Simulation summary

| formula | symmetry | case | theory | result |
|---|---|---|---|---|
| Mg3LiCu2 | P4/mmm | - | MN12-SX | mean density of states in a window of roughly ±0.2 eV centred on EF 0.288 states/eV per atom |
| ScZnAlSn | Pmmm | - | HSE12s | mean density of states in a window of roughly ±0.2 eV centred on EF 0.395 states/eV per atom; average Fermi velocity 6.100 10⁵ m/s; GH 41.64 GPa; VRH-averaged elastic modulus E 105.5 GPa; Voigt-Reuss-Hill Poisson ratio ν_VRH 0.267; speed of sound (longitudinal, polycrystalline) 4.837 km/s |
| rhombohedral Mg4 Pd3 Zn1 | R-3m | - | optB86b-vdW | mean density of states in a window of roughly ±0.2 eV centred on EF 0.348 states/eV per atom |
| hexagonal Ga1 N2 Ni1 Ti4 | P-6m2 | uniaxial strain ∥ [1-100]: -1.5%, transverse dimensions constant | LDA | mean density of states in a window of roughly ±0.2 eV centred on EF 0.727 states/eV per atom |
| Hf4BP3 | Pm-3m | at 3 GPa | SCAN | mean density of states in a window of roughly ±0.2 eV centred on EF 0.329 states/eV per atom |
| monoclinic Au1 Co1 In6 Ni1 Pd1 | Pm | biaxial ε∥ = +3%, (001) plane | TM | mean density of states in a window of roughly ±0.2 eV centred on EF 0.360 states/eV per atom |
| MoWC2 | P-6m2 | - | PBEsol | mean density of states in a window of roughly ±0.2 eV centred on EF 0.186 states/eV per atom; average Fermi velocity 5.229 10⁵ m/s; GH 277.6 GPa; VRH-averaged elastic modulus E 673.4 GPa; c11 696.0 GPa; c12 231.9 GPa |
| orthorhombic Fe1 Ni1 Pd1 | Cmcm | - | PBEsol | mean density of states in a window of roughly ±0.2 eV centred on EF 0.794 states/eV per atom; spin polarization ratio near the Fermi energy -59.59 %; maximum local spin moment 2.790 Bohr magnetons; structural energy difference relative to the Amm2 form 1.44 meV atom⁻¹ |
| trigonal Mo1 Se3 Te3 W2 | P3m1 | P = 2 GPa | r2SCAN+rVV10 | mean density of states in a window of roughly ±0.2 eV centred on EF 0.330 states/eV per atom |
| tetragonal Cu1 Sn1 | I4/mmm | - | HSE06 | mean density of states in a window of roughly ±0.2 eV centred on EF 0.282 states/eV per atom; average Fermi velocity 12.40 10⁵ m/s |
| hexagonal WP (tungsten phosphide) | P6_3/mmc | - | PBEsol | mean density of states in a window of roughly ±0.2 eV centred on EF 0.936 states/eV per atom; average Fermi velocity 4.164 10⁵ m/s; structural energy difference relative to the Pnma form 734.1 meV atom⁻¹ |
| tetragonal Au1 V8 | I4/mmm | [001] axis strained uniaxially by -1% | PBEsol | mean density of states in a window of roughly ±0.2 eV centred on EF 0.983 states/eV per atom; elastic strain energy 0.869 meV atom⁻¹; uniaxial stress (+ tensile, − compressive) -2.067 GPa |